{"compound": "a-SiO₂ with a surface OH coverage of 4.1 per nm²", "system": "full inhibitor layer of chlorotrimethylsilane (bound by SiMe3Cl + H* → SiC3H9* + HCl), 1.45 nm² cell, 2.8 molecules per nm²", "method": "ωB97M-V//r²SCAN+rVV10", "remark": "r2SCAN+rVV10 missed its lab check on layers' densities and losses; one patch of a glass that a learned potential made; the slab has a lower form; this layer may not form", "mean per-molecule reaction energy (ΔE) [eV]": -0.26, "ΔE for re-adding the most weakly bound molecule to the layer [eV]": -0.05}
{"compound": "bare Cu(111)", "system": "full inhibitor layer of butylsilane (bound by SiH3(nBu) → SiC4H11* + ½ H2), 1.48 nm² cell, 6.1 molecules per nm²", "method": "optB88-vdW//r²SCAN+rVV10", "remark": "r2SCAN+rVV10 missed its lab check on layers' densities and losses; a denser layer of further products may form", "mean per-molecule reaction energy (ΔE) [eV]": -0.84, "ΔE for re-adding the most weakly bound molecule to the layer [eV]": -1.06}